Calculated properties

* rock salt cadmium telluride (No. 225), -1.5% biaxial strain in the (111) plane: DFT (PBEsol) density of states within about 0.2 eV of the Fermi level 0.457 states/eV per atom, mean Fermi velocity 6.049 10⁵ m/s, energy relative to the unstrained cell 2.738 meV/atom, mean in-plane stress, positive in tension -1.081 GPa
* monoclinic ordered CdSe₀.₇₅Te₀.₂₅ (No. 8), +2.4% biaxial strain in the (100) plane: vdW-DF-cx mean electron mass 0.06 electron masses
* Ni6InGaN (P42/mmc): DFT (r2SCAN) density 8.985 g/cm³, mean distance to the nearest neighbour 2.037 Å, lattice constant a 5.281 Å, lattice constant c 7.300 Å
* monoclinic Ag₂HgSiSTe₃ (No. 8): DFT (r2SCAN) energy of formation -0.2 eV per atom
* tetragonal Cu₄UO₅ (No. 87): M08-SO calculated smallest direct gap 5.678 eV
* hexagonal ScSnN (No. 187), at 10 GPa: DFT (r2SCAN) density of states within about 0.2 eV of the Fermi level 0.201 states/eV per atom
* hexagonal UCuSn (No. 194), +1% biaxial strain in the (0001) plane: DFT (PBEsol) net moment 0.9 μB per atom
* cubic CSe₂ (carbon diselenide) (No. 205), at 1 GPa: rVV10 calculated smallest direct gap 2.087 eV
* orthorhombic ordered Cs₂PdTe₁.₅Se₀.₅ (No. 36), Cm order with 50% unlike pairs: optPBE-vdW (remark: doubtful: it includes the strain energy of another functional's geometry) energy of formation -0.9 eV per atom
* orthorhombic Cu₂Fe₅Pd (No. 44): SevenNet-0 (machine-learned potential) lowest optical phonon at the zone centre (negative if imaginary) 33.73 cm⁻¹
* orthorhombic AgHg₂InSe₄ (No. 40): PBE0 (remark: doubtful: it includes the strain energy of another functional's geometry) energy relative to the I-42m order 11.24 meV/atom
* orthorhombic Pt₃Se (No. 63): DFT (r2SCAN) volume 17 Å³ per atom
* trigonal Cd₅ZnSe₅Te (No. 143): ωB97X calculated smallest direct gap 5.617 eV
* monoclinic Pb₃ZrTiSnO₉ (No. 8): mBJ calculated band gap 3.3 eV
* rhombohedral CrAs₂Se₆ (No. 146), +2.4% biaxial strain in the (0001) plane, other dimensions held: DFT-LDA (remark: doubtful: the run may have ended in a false, metastable or unconverged electronic or spin state) net moment 0.0 μB per atom
* tetragonal LuFeNO (No. 123): DFT (r2SCAN) elastic constant C11 250.1 GPa, elastic constant C12 83.20 GPa, elastic constant C13 108.4 GPa, elastic constant C33 479.8 GPa, largest spin moment on one atom 3.515 μB
* monoclinic Sc₃Ti₃P₂As₃Sb (No. 8): hybrid DFT (HSE06) density of states within about 0.4 eV of the Fermi level 0.333 states/eV per atom
* tetragonal ordered TiSi₀.₅Ge₀.₅O₄ (No. 119), on the lattice of Zr2SiGeO8: hybrid DFT (HSE06) mean electron mass 3.65 electron masses
* cubic CaIn (No. 221): DFT (r2SCAN) elastic constant C44 39.23 GPa, Poisson's ratio (Hill average) 0.263
* alpha-tantalum hemicarbide, -1.5% biaxial strain in the (10-10) plane: hybrid DFT (HSE06) density of states within about 0.2 eV of the Fermi level 0.191 states/eV per atom
* FeCo3Pd (P-1), P-1 order with 75% unlike pairs: PBEsol+DMFT largest lasting moment of a d shell in the paramagnet 2.270 μB, largest instantaneous moment of a d shell 2.617 μB
* orthorhombic CaCoIn (No. 62), on the lattice of CaRhIn: r2SCAN+rVV10 net moment 0.5 μB per atom
* trigonal LuHBrI (No. 156): PET-OMat-S (machine-learned potential) (remark: doubtful: it includes the strain energy of another functional's geometry) energy of formation -1.4 eV per atom
* cubic Cr₃Sn (No. 223): v2-sregTM density of states within about 0.2 eV of the Fermi level 0.970 states/eV per atom
* cubic Mo₂AuSe₄ (No. 227): r2SCAN+SOC (remark: not the ground state) calculated band gap 0.0 eV
* orthorhombic InGa₆As₅Bi₂ (No. 44), +0.75% biaxial strain in the (001) plane: DFT (PBEsol) density of states within about 0.4 eV of the Fermi level 0.099 states/eV per atom, energy relative to the unstrained cell 0.631 meV/atom, mean in-plane stress, positive in tension 0.573 GPa
* tetragonal Mg₂GeTe₄ (No. 121): DFT (PBEsol) bulk modulus 22 GPa
* WMn2Al (P4/mmm): rMS-RPBEl calculated band gap 0.0 eV
* Ba3SrPd4Te4 (C2): DFT (r2SCAN) volume 29 Å³ per atom
* tetragonal Ti₂Nb₂WRu₃ (No. 107): DFT (r2SCAN) density 10.32 g/cm³, mean distance to the nearest neighbour 2.697 Å, lattice constant a 4.429 Å, lattice constant c 25.21 Å
* monoclinic GeBi₄S₇ (No. 8): DFT-LDA mean electron mass 0.20 electron masses
* tetragonal Ba₂FeTaO₆ (barium iron tantalate) (No. 123): PBEsol+DMFT (remark: not the ground state) calculated band gap 0.0 eV